Calculated properties

Q: What does r²SCAN give for the (321) twin boundary in rutile SnO2 (remark: not checked against measurements)?
A: The interfacial energy of the grain boundary is 1.286 J/m2 and the excess volume per unit area is 0.10 angstrom.

Q: What does HSE06 give for the Σ37 (610)[001] symmetric tilt grain boundary in diamond-cubic Ge (remark: not checked against measurements; may depend on the cell's size)?
A: The interfacial energy of the grain boundary is 0.610 J/m2.

Task: estimate the PBEsol result for the 56.4° [111] asymmetric tilt grain boundary (5̄ 9 4̄)/(1̄8 7 11) in fcc Rh (remark: not checked against measurements; may depend on the cell's size).
Answer: specific grain boundary energy 1.43 J/m2

Q: What does PBEsol give for the Σ5 (430)/(100)[001] asymmetric tilt grain boundary in bcc Mo (remark: the same calculation in r2SCAN missed its lab check)?
A: The interfacial energy of the grain boundary is 2.110 J/m2.

Task: estimate the PBEsol result for the Σ21 (4-21)[11-2] symmetric tilt grain boundary in rock-salt HfN (remark: not checked against measurements).
Answer: interfacial energy of the grain boundary 2.119 J/m2

Q: What does r²SCAN give for the Σ17 (223)[1-10] symmetric tilt grain boundary in fluorite NiSi2 (remark: not checked against measurements; a lower structure may exist; may depend on the cell's size)?
A: The specific grain boundary energy is 0.827 J/m2 and the excess volume per unit area is 0.48 angstrom.

Task: estimate the r²SCAN result for the Σ21 (4-21)[11-2] symmetric tilt grain boundary in CsCl-type RuAl (remark: not checked against measurements).
Answer: specific grain boundary energy 1.715 J/m2 and excess volume per unit area 0.39 angstrom

Q: What does PBEsol give for the asymmetric 48.2° grain boundary (5 -7 1)/(-1 -1 1) (Σ15) in fluorite AuAl2 (remark: not checked against measurements)?
A: The specific grain boundary energy is 0.85 J/m2.

Task: estimate the r²SCAN result for the (101)[010] symmetric tilt grain boundary in θ-CuAl2 (remark: not checked against measurements; a lower structure may exist; sensitive to the k-points).
Answer: interfacial energy of the grain boundary 0.217 J/m2 and excess volume per unit area -0.04 angstrom

Task: estimate the PBEsol result for the Σ5 (001) twist grain boundary in rock-salt TiC (remark: not checked against measurements).
Answer: interfacial energy of the grain boundary 1.680 J/m2

Task: estimate the PBEsol result for the Σ83 (735)[11-2] symmetric tilt grain boundary in diamond-cubic C (remark: not checked against measurements).
Answer: interfacial energy of the grain boundary 4.341 J/m2

Task: estimate the PBEsol result for the Σ99 (7 7 10)[1-10] symmetric tilt grain boundary in bcc Ta (remark: the same calculation in r2SCAN missed its lab check; may depend on the cell's size).
Answer: interfacial energy of the grain boundary 1.317 J/m2

Q: What does r²SCAN give for the Σ25 (534)[11-2] symmetric tilt grain boundary in fcc Cu (remark: this method missed its lab check)?
A: The specific grain boundary energy is 0.879 J/m2 and the excess volume per unit area is 0.25 angstrom.

Q: What does RPBE give for the Σ3 asymmetric tilt GB in fcc Ag, (110) plane of one grain facing (114) of the other, tilt axis [11̄0] (remark: the same calculation in r2SCAN missed its lab check)?
A: The interfacial energy of the grain boundary is 0.222 J/m2.

Task: estimate the r²SCAN result for the (11-22)[1-100] symmetric tilt grain boundary in AlB2-type TiB2 (remark: not checked against measurements).
Answer: interfacial energy of the grain boundary 2.345 J/m2 and excess volume per unit area 0.24 angstrom

Q: What does r²SCAN give for the Σ3 (11 11 -7)/(-1 -1 17)[1-10] asymmetric tilt grain boundary in fcc Al (remark: this method missed its lab check; may include another fault beside the boundary; a lower structure may exist)?
A: The specific grain boundary energy is 0.487 J/m2 and the excess volume per unit area is 0.16 angstrom.

Q: What does PBEsol give for the asymmetric 33.6° grain boundary (-2 -13 5)/(-3 -3 2) (Σ33) in CsCl-type RhAl (remark: not checked against measurements)?
A: The specific grain boundary energy is 1.63 J/m2.

Task: estimate the PBEsol result for the Σ3 (22-1)/(001)[1-10] asymmetric tilt grain boundary in bcc Nb (remark: the same calculation in r2SCAN missed its lab check).
Answer: interfacial energy of the grain boundary 0.812 J/m2

Task: estimate the r²SCAN result for the symmetric [010] tilt grain boundary on the (103) plane in beta-tin (remark: this method missed its lab check; r2SCAN puts another bulk phase lower; may depend on the cell's size; sensitive to the k-points).
Answer: interfacial energy of the grain boundary 0.193 J/m2 and excess volume per unit area 0.41 angstrom

Task: estimate the RPBE result for the asymmetric 39° grain boundary (2 -1 2)/(3 -7 14) in C11b MoSi2 (remark: not checked against measurements; a lower structure may exist).
Answer: specific grain boundary energy 2.17 J/m2

Q: What does r²SCAN give for the sigma-17 [11̄0] symmetric tilt boundary on (334) in face-centred cubic Ir (remark: this method missed its lab check)?
A: The specific grain boundary energy is 1.441 J/m2 and the excess volume per unit area is 0.24 angstrom.

Task: estimate the r²SCAN result for the [11̄00] symmetric tilt grain boundary with boundary plane (112̄4) in hcp Os (remark: this method missed its lab check).
Answer: specific grain boundary energy 2.412 J/m2 and excess volume per unit area 0.36 angstrom

Task: estimate the PBEsol result for the Σ7 (21-30)[0001] symmetric tilt grain boundary in hcp Hf (remark: the same calculation in r2SCAN missed its lab check; may depend on the cell's size).
Answer: interfacial energy of the grain boundary 0.694 J/m2

Task: estimate the RPBE result for the [010](103) symmetric tilt grain boundary in C11b-type WSi₂ (remark: not checked against measurements).
Answer: interfacial energy of the grain boundary 0.787 J/m2

Q: What does HSE06 give for the Σ3 (11-1)/(-1-15)[1-10] asymmetric tilt grain boundary in diamond-cubic Si (remark: not checked against measurements; a lower structure may exist)?
A: The interfacial energy of the grain boundary is 0.697 J/m2.

Task: estimate the r²SCAN result for the Σ27 (115)[1-10] symmetric tilt grain boundary in CsCl-type IrAl (remark: not checked against measurements).
Answer: specific grain boundary energy 1.451 J/m2 and excess volume per unit area 0.46 angstrom

Task: estimate the PBEsol result for the Σ59 (553)[1-10] symmetric tilt grain boundary in bcc W (remark: the same calculation in r2SCAN missed its lab check).
Answer: interfacial energy of the grain boundary 2.730 J/m2

Task: estimate the PBEsol result for the (-111) twin boundary in monoclinic ZrO2 (remark: not checked against measurements; may depend on the cell's size).
Answer: interfacial energy of the grain boundary 0.798 J/m2

Task: estimate the r²SCAN result for the Σ37 (610)[001] symmetric tilt grain boundary in CsCl-type NiAl (remark: not checked against measurements).
Answer: specific grain boundary energy 1.091 J/m2 and excess volume per unit area 0.29 angstrom

Q: What does r²SCAN give for the (212) twin boundary of monoclinic HfO₂ (remark: not checked against measurements)?
A: The interfacial energy of the grain boundary is 1.548 J/m2 and the excess volume per unit area is 0.44 angstrom.

Q: What does RPBE give for the (201) twin interface in TiSi₂ (C54 structure) (taking a as the shortest and c as the longest cell axis) (remark: not checked against measurements)?
A: The interfacial energy of the grain boundary is 1.252 J/m2.

Q: What does PBEsol give for the asymmetric 41.0° grain boundary (1 -11 7)/(3 -3 1) (Σ57) in L12 Al3Sc (remark: not checked against measurements)?
A: The specific grain boundary energy is 1.16 J/m2.